We ran LDA on r²SCAN+rVV10 geometries on Ta impurity replacing Hf at the 180° DW on (100) in the polar o-phase (Pca2_1) of HfO$_{2}$ (with the tetragonal pattern reversed and the polar layers in register, charge +1, defect at (0, 0, 0) of the non-polar parent's cell, one defect per 51 Å² of wall, wall moving with oxygen crossing the cation plane) (remark: not checked against measurements; a well on the path isn't counted; uncorrected for its images' field, which can attract the wall) and found that its domain-wall step barrier through the defect, easier direction is 0.148 eV, its energy barrier for the domain wall to step through the defect in the harder direction is 0.232 eV, its overall migration barrier of the domain wall past the defect in the easier direction is 0.198 eV and its overall barrier to wall passage through the defect, higher-barrier direction is 0.232 eV.
We ran LDA on r²SCAN+rVV10 geometries on a vacancy on the O sublattice at the 180° ferroelectric domain wall on (010) in polar orthorhombic (Pca2₁) Hf$_{0.5}$Zr$_{0.5}$O$_{2}$ (with the tetragonal pattern kept and the polar layers in register, cations ordered in planes that alternate along c, charge 0, defect at (0.25, 0.75, 0.25) of the non-polar parent's cell, 3-fold O site, one defect per 53 Å² of wall, wall moving with oxygen staying in its cation tetrahedron) (remark: not checked against measurements; may be far too low, as this method favours a form midway through the step) and found that its domain-wall step barrier through the defect, easier direction is 0.031 eV, its energy barrier for the domain wall to step through the defect in the harder direction is 0.037 eV and its domain-wall motion barrier without the defect, for the same wall area is 0.080 eV.
When P impurity replacing Hf at the 180° DW on (010) in the polar o-phase (Pca2_1) of Hf$_{0.5}$Zr$_{0.5}$O$_{2}$ (with the tetragonal pattern reversed and the polar layers in register, which is locally Pbca, cations ordered in planes that alternate along c, charge +1, defect at (0, 0, 0) of the non-polar parent's cell, one defect per 53 Å² of wall, wall moving with oxygen crossing the cation plane) is calculated with HSE06 on r²SCAN+rVV10 geometries (remark: not checked against measurements; the defect partly reverses its neighbours; a lower path may be missing; uncorrected for its images' field, which can attract the wall), the domain-wall step barrier through the defect, easier direction is 1.271 eV, the energy barrier for the domain wall to step through the defect in the harder direction is 1.469 eV, the overall migration barrier of the domain wall past the defect in the easier direction is 1.831 eV and the overall barrier to wall passage through the defect, higher-barrier direction is 1.832 eV.
When Mg_Ga at the 180° (11$\bar{2}$0) domain wall in wurtzite GaN (the armchair inversion boundary, charge -1, one defect per 114 Å² of wall, wall moving held flat) is calculated with HSE06 on r²SCAN+rVV10 geometries (remark: not checked against measurements; uncorrected for its images' field, which can attract the wall), the domain-wall step barrier through the defect, easier direction is 2.193 eV, the energy barrier for the domain wall to step through the defect in the harder direction is 2.193 eV, the overall migration barrier of the domain wall past the defect in the easier direction is 2.304 eV and the overall barrier to wall passage through the defect, higher-barrier direction is 2.305 eV.
We ran r²SCAN+rVV10 on Zr impurity replacing Hf at the 180° DW on (110) in the polar o-phase (Pca2_1) of HfO$_{2}$ (with the tetragonal pattern reversed and the polar layers in register, charge 0, defect at (0, 0, 0) of the non-polar parent's cell, one defect per 73 Å² of wall, wall moving with oxygen crossing the cation plane) (remark: not checked against measurements; depends on the cell's width) and found that its domain-wall step barrier through the defect, easier direction is 0.241 eV, its energy barrier for the domain wall to step through the defect in the harder direction is 0.244 eV, its overall migration barrier of the domain wall past the defect in the easier direction is 0.267 eV, its overall barrier to wall passage through the defect, higher-barrier direction is 0.268 eV and its domain-wall motion barrier without the defect, for the same wall area is 0.264 eV.